r²SCAN+rVV10 run on single Pt atom adsorbed on a free-standing β-arsenene monolayer (remark: the same atoms are lower as another defect; such values missed their lab check) finished: (1-/0) CTL above the VBM = 1.55 eV, (1-/0) CTL below the CBM = 0.37 eV, charge-state transition energy E(0/-1) on the absolute vacuum scale = -4.12 eV
PBEsol ΔSCF on r²SCAN+rVV10 geometries run on clean (0001) face of Al2O3 in the alpha phase, O atom (in C3H9OSi; bonded to C and Si, and to Al of the surface) of reacted SiMe3(OMe) (split into C3H9OSi (on Al and O) and CH3 (on Al)), coverage = 0.73/nm2 (remark: not checked against measurements; other products may be lower) finished: core-level O 1s binding-energy shift (relative to O bonded to C and Si in gaseous SiMe3(OMe)) = 0.98 eV
r2SCAN meta-GGA run on a-GaZnO (Ga:Zn = 1:2), O atom (bonded to 1 Ga and 2 Zn; 3.71 Å from the defect) at interstitial H (charge -1; as a hydroxyl; nearest metals Ga at 2.3 Å, Zn at 2.3 Å, Zn at 2.4 Å, Zn at 2.6 Å and Zn at 2.7 Å) (remark: such values missed their lab check; a learned potential made the glass; metals trap two of the electrons, and in HSE06 such forms are almost never as stable as charge +1; includes a lasting rearrangement of the glass) finished: ¹⁷O quadrupole coupling constant (C_Q) = 3.10 MHz, electric field gradient asymmetry parameter = 0.84
DD-PBE0 run on an O vacancy holding two H in amorphous In-Ga-Zn oxide (In:Ga:Zn = 2:1:2), mean over sites (remark: a learned potential made the glass; not checked against measurements; a larger cell would probably lower r2SCAN's barrier at some sites) finished: smallest single-jump barrier from two H on metal atoms to one on a metal and one in an OH group in the 0 charge state = 1.29 eV, lowest single-step barrier for H2 formation from two metal-bound H atoms in charge state 0 = 1.63 eV
ωB97X-D3(BJ) run on gaseous ZrF4(PMe3)⁻, doublet, anion of: tetrafluoro(trimethylphosphine)zirconium (remark: the ion is at best metastable) finished: maximum Hirshfeld spin population on a single F atom = 0.05, Hirshfeld spin population of coordinated trimethylphosphine = 0.13
PBE0-D3(BJ)//ωB97X-D3(BJ) run on gaseous TaH2F2⁻, singlet, anion of: difluorodihydridotantalum (remark: a ground state's spin is unsure) finished: ΔE(singlet → triplet) excluding zero-point energy = 0.06 eV
BEEF-vdW on rescaled rev-vdW-DF2 geometries run on Ru in place of one Mo atom 1.4 Å below the Mo(100) surface (remark: the same calculation in rev-vdW-DF2 missed its lab check on pure metals) finished: energy to replace one molybdenum atom with ruthenium using the elemental solids as reservoirs = 0.52 eV, energy of segregation from the corresponding site 4.6 Å deep to this site (negative if favorable) = 0.13 eV
transition-state theory on PBEsol with r²SCAN+rVV10's prefactor run on a single Cu adatom on one layer of pseudomorphic Pd on Cu(100) (remark: not checked against measurements; the adatom is partly embedded, or the surface buckles under it; probably depends on the cell's size; the added element's arrangement is assumed; the prefactor is assumed, and may be tenfold off) finished: site-exchange rate per path with a top-layer atom, 25 °C = 7.4e-08 s⁻¹, site-exchange rate per path with a top-layer atom, 100 °C = 0.00067 s⁻¹, site-exchange rate per path with a top-layer atom, 250 °C = 22 s⁻¹, site-exchange rate per path with a top-layer atom, 400 °C = 7000 s⁻¹
transition-state theory on r²SCAN-D4//PBE0-D3(BJ) run on gas-phase reaction Si(OMe)3(StBu) → Si(OMe)3(SH) + Me2C=CH2 (remark: not checked against measurements) finished: log10 of the HPL rate constant k∞ in s⁻¹ at 200 °C = -5.9, log10 of the HPL rate constant k∞ in s⁻¹ at 300 °C = -2.4, log10 of the HPL rate constant k∞ in s⁻¹ at 400 °C = 0.1
HSE06 on r²SCAN geometries run on melt-quenched amorphous InGaZnO4 (quench rate 270 K/ps), O atom (bonded to 1 In, 2 Ga and 1 Zn at 1.91 to 2.20 Å), quenched structure 1, no defects (remark: such values missed their lab check; a learned potential made the glass) finished: ¹⁷O quadrupole coupling constant (C_Q) = 0.95 MHz
transition-state theory on rev-vdW-DF2//r²SCAN+rVV10 run on amorphous SiO2 film surface with an areal OH density of 4.1/nm², reaction O-H* + Hf(MeCp)2Me(OMe) → O-Hf(MeCp)2(OMe)* + CH4 (Hf(MeCp)2Me(OMe) = methoxo(methyl)bis(methylcyclopentadienyl)hafnium) at a full inhibitor layer of butylphosphonic acid (bound by BuPO3H2 + OH* → PC4H10O3* + H2O; 3.4 per nm²), less one molecule per cell,, 1.45 nm² slab cell, gas phase at 10 Pa (remark: not checked against measurements; a spectator ligand has slipped on or left its metal; one patch of a glass that a learned potential made; the slab has a lower form; with estimated vibrations) finished: base-10 logarithm of the unimolecular rate constant from the adsorbed state in s⁻¹ at 250 °C = -1.9
ωB97M-V/SMD//B3LYP-D4 with no outer waters and a literature proton hydration energy run on deprotonation of aqueous [WO2(OH)2(H2O)2] to give [WO3(OH)]⁻, 2 H2O and H⁺ (remark: this method missed its lab check; the method's mean absolute error on like measurements is 4.1 log units) finished: acidity constant pK_a at 25 °C = -0.6, ΔG°_rxn(25 °C) = -3.5 kJ mol⁻¹